DFT results

Q: What does DFT (PBE) give for the (110) surface of MnAu2Al (space group Fm-3m) (4.5 Å film)?
A: The mean distance to the nearest neighbour is 2.732 Å, the distance between the film's outermost nuclei is 2.394 Å and the shortest distance between two atoms is 2.709 Å.

Task: estimate the r2SCAN meta-GGA result for the (001) surface of ordered Hf0.5Zr0.5O2 (space group No. 113) (19.3 Å thick layer).
Answer: mean distance to the nearest neighbour 2.031 Å, distance between the film's outermost nuclei 17.80 Å and shortest distance between two atoms 1.952 Å

Q: What does DFT (PBE) give for the (11-20) surface of Zr4C3N (space group No. 166) (8.3 Å thick layer)?
A: The mean distance to the nearest neighbour is 2.234 Å, the distance between the film's outermost nuclei is 6.530 Å and the shortest distance between two atoms is 2.189 Å.

Q: What does DFT (PBEsol) give for the (010) surface of Ni2Ge (space group No. 62) (5.7 Å thick layer)?
A: The mean distance to the nearest neighbour is 2.357 Å, the distance between the film's outermost nuclei is 4.097 Å and the shortest distance between two atoms is 2.329 Å.

Task: estimate the DFT (PBEsol) result for the (001) surface of beta-TaNO (space group No. 14) (10.2 Å thick layer).
Answer: mean distance to the nearest neighbour 1.969 Å, distance between the film's outermost nuclei 9.872 Å and shortest distance between two atoms 1.905 Å

Q: What does DFT (PBEsol) give for the (110) surface of PtNiSi2 (space group No. 99) (9.2 Å thick layer)?
A: The mean distance to the nearest neighbour is 2.343 Å, the distance between the film's outermost nuclei is 7.120 Å and the shortest distance between two atoms is 2.274 Å.

Q: What does DFT (PBE) give for the (111) surface of gamma′-Ni3Ga (8.3 Å thick layer)?
A: The mean distance to the nearest neighbour is 2.492 Å, the distance between the film's outermost nuclei is 6.406 Å and the shortest distance between two atoms is 2.481 Å.

Q: What does PBE+D3(BJ) give for a two-dimensional structure of BiAsSeTe2 (space group No. 160) (layer count 1)?
A: The mean distance to the nearest neighbour is 2.906 Å, the height between the outermost atoms is 6.965 Å and the lattice constant a is 4.087 Å.

Task: estimate the PBE+D3(BJ) result for a two-dimensional structure of TaMoSe2S2 (space group No. 8) (layer count 1).
Answer: mean distance to the nearest neighbour 2.469 Å, height between the outermost atoms 3.242 Å, lattice constant a 3.308 Å and lattice constant b 5.740 Å

Q: What does DFT (PBEsol) give for the (100) surface of SrSnP (space group No. 129) (6.5 Å thick layer)?
A: The mean distance to the nearest neighbour is 2.621 Å, the distance between the film's outermost nuclei is 4.298 Å and the shortest distance between two atoms is 2.419 Å.

Task: estimate the DFT (PBEsol) result for the (101) surface of AlCu (space group No. 123) (10.7 Å thick layer).
Answer: mean distance to the nearest neighbour 2.559 Å, distance between the film's outermost nuclei 8.746 Å and shortest distance between two atoms 2.546 Å

Q: What does DFT (PBE) give for the (001) surface of Ruddlesden-Popper Ba2PbO4 (space group No. 139) (6.7 Å thick layer)?
A: The mean distance to the nearest neighbour is 2.385 Å, the distance between the film's outermost nuclei is 4.318 Å and the shortest distance between two atoms is 2.159 Å.

Task: estimate the DFT (PBE) result for the (010) surface of marcasite-type FeSe2 (space group No. 58) (5.8 Å thick layer) (remark: doubtful).
Answer: mean distance to the nearest neighbour 2.306 Å, distance between the film's outermost nuclei 4.553 Å and shortest distance between two atoms 2.277 Å

Task: estimate the DFT (PBE) result for a (10-10)-oriented film of GaN (ca. 11 Å thick, outermost gallium exchanged for indium).
Answer: mean distance to the nearest neighbour 1.964 Å, height between the outermost atoms 9.579 Å and distance from a replaced site to the nearest atom of the rest of the film 2.073 Å

Q: What does r2SCAN meta-GGA give for the (11-20) surface of PbSb2O6-type CaSb2O6 (10.6 Å thick layer)?
A: The mean distance to the nearest neighbour is 1.992 Å, the distance between the film's outermost nuclei is 9.835 Å and the shortest distance between two atoms is 1.849 Å.

Task: estimate the DFT (PBEsol) result for the (11-20) surface of RhCo (space group No. 166) (5.2 Å thick layer).
Answer: mean distance to the nearest neighbour 2.449 Å, distance between the film's outermost nuclei 3.846 Å and shortest distance between two atoms 2.411 Å